| Formula | Symmetry | Case | Theory | Volume [Å³/atom] |
|---|---|---|---|---|
| ordered LuSc0.5In0.5N2 | I-4m2 | -0.75% biaxial strain in the (110) plane | RPBE | 13.2 |
| Ag3Bi | Pm-3m | - | SevenNet-l3i5 (machine-learned potential) | 21.2 |
| AlAs2B | P-6m2 | - | DFT (LDA) | 18.3 |
| Mo2Se8SnTi | C2/m | - | DFT-PBEsol | 22.3 |